First-principles data

DFT-HSE06 predicts that LaSbAs2O8 in I-4, No. 82 has a density of 5.876 g/cm³, a mean distance to the nearest neighbour of 1.817 Å, a lattice constant a of 5.108 Å, a lattice constant c of 11.67 Å, a mean distance from La to its 8 nearest neighbours of 2.493 Å and a mean distance from Sb to its 8 nearest neighbours of 2.443 Å. DFT-r2SCAN predicts that kesterite copper cadmium germanium selenide has a density of 5.624 g/cm³, a mean distance to the nearest neighbour of 2.437 Å, a lattice constant a of 5.693 Å, a lattice constant c of 11.44 Å and a mean distance from the Cd site to its 4 nearest neighbours of 2.635 Å. Experimentally, Cu2CdGeSe4 (α, stannite type, I-42m) has a density of 5.45 g/cm³. DFT-PBEsol predicts that Sc3VP4 in P3m1 has a density of 3.799 g/cm³, a mean distance to the nearest neighbour of 2.530 Å, a lattice constant a of 3.588 Å, a lattice constant c of 12.14 Å and a mean distance from the Sc site to its 6 nearest neighbours of 2.613 Å. DFT-r2SCAN predicts that the La-Sc-Pt-Ga compound LaScPt2Ga2 in P-3m1, No. 164 has a density of 9.898 g/cm³, a mean distance to the nearest neighbour of 2.740 Å, a lattice constant a of 4.426 Å, a lattice constant c of 7.054 Å and a mean distance from the La site to its 14 nearest neighbours of 3.350 Å. DFT-r2SCAN gives lithium niobium osmium silicide (LiNbOsSi) in F-43m, No. 216 a density of 9.563 g/cm³, a mean distance to the nearest neighbour of 2.618 Å, a lattice constant a of 6.046 Å and a mean distance from the Si site to its 8 nearest neighbours of 2.618 Å. DFT-r2SCAN predicts that In4Al3P6Bi in Cm, No. 8 has a density of 4.480 g/cm³, a mean distance to the nearest neighbour of 2.449 Å, a lattice constant a of 13.60 Å, a lattice constant b of 4.131 Å, a lattice constant c of 12.40 Å and a β of the conventional cell of 95.97 °. DFT-r2SCAN gives Ag2ZnGeS2Te2 in Fmm2, No. 42 a density of 5.413 g/cm³, a mean distance to the nearest neighbour of 2.442 Å, a lattice constant a of 7.915 Å, a lattice constant b of 8.431 Å, a lattice constant c of 12.38 Å and a mean distance from the Zn site to its 4 nearest neighbours of 2.539 Å. DFT-r2SCAN predicts that Ga5Al3P8 in R3m has a density of 3.451 g/cm³, a mean distance to the nearest neighbour of 2.363 Å, a lattice constant a of 3.863 Å, a lattice constant c of 75.67 Å and a mean distance from the P site to its 4 nearest neighbours of 2.365 Å. DFT-r2SCAN gives the Nb-Li-Cu compound NbLiCu4 in F-43m, No. 216 a density of 7.478 g/cm³, a mean distance to the nearest neighbour of 2.538 Å, a lattice constant a of 6.800 Å and a mean distance from the Li site to its 16 nearest neighbours of 2.850 Å. DFT-HSE06 predicts that NaSbW2O8 in I-4 has a density of 6.873 g/cm³, a mean distance to the nearest neighbour of 1.892 Å, a lattice constant a of 5.230 Å, a lattice constant c of 11.31 Å and a mean distance from the Sb site to its 8 nearest neighbours of 2.409 Å. DFT-r2SCAN predicts that Mg2PbGeP4 in I-4, No. 82 has a density of 3.878 g/cm³, a mean distance to the nearest neighbour of 2.423 Å, a lattice constant a of 5.854 Å, a lattice constant c of 11.30 Å and a mean distance from the P site to its 4 nearest neighbours of 2.510 Å. DFT-r2SCAN gives ordered KTa0.5Nb2.5O8 in P1, No. 1 a density of 5.130 g/cm³, a mean distance to the nearest neighbour of 1.923 Å, a lattice constant a of 5.289 Å, a lattice constant b of 7.775 Å, a lattice constant c of 7.866 Å and a mean distance from the K site to its 6 nearest neighbours of 2.631 Å.